Calculated properties

Task: estimate the vdW-DF3-opt2 result for BaZrSe3 (barium zirconium selenide) [Pnma].
Answer: volume 27.0 Å³/atom